formula & symmetry & theory & electron effective mass [m_e] \\
\hline
tetragonal BaSr3Ti4O12 & I4mm, tetragonal & DFT (r2SCAN) & 0.68 \\
LiAuS & Fddd & DFT (r2SCAN) & 0.24 \\
hexagonal SrCdOSe & P63mc, hexagonal & DFT (r2SCAN) & 0.23 \\
monoclinic Tl6BrCl5 & C2/m, monoclinic & r2SCAN+rVV10 & 0.35 \\
monoclinic AgPaSiO5 & C2/c, monoclinic & DFT (r2SCAN) & 43.00 \\
O'-form phosphorus pentoxide & - & r2SCAN+rVV10 & 0.56 \\
NdOBr & P4/nmm & DFT (r2SCAN) & 0.96 \\
rhombohedral Ba2NAt & R-3m, rhombohedral & r2SCAN+rVV10 & 0.57 \\
tetragonal K2AuBr7 & I4/mmm, tetragonal & r2SCAN+rVV10 & 0.32 \\
monoclinic KGdCuO3 & C2/m, monoclinic & DFT (r2SCAN) & 2.90 \\
monoclinic KLi2RhF6 & C2/c, monoclinic & DFT (r2SCAN) & 4.30 \\
LiAcNI & R3m & r2SCAN+rVV10 & 0.31 \\
triclinic SrY2Si3O10 & P-1, triclinic & DFT (r2SCAN) & 0.52 \\
C7H8O & P21 & r2SCAN+rVV10 & 1.90 \\
rhombohedral RaCeAs2 & R-3m, rhombohedral & r2SCAN+rVV10 & 30.00 \\
rhombohedral PdO2 (palladium dioxide) & R-3m, rhombohedral & r2SCAN+rVV10 & 0.88 \\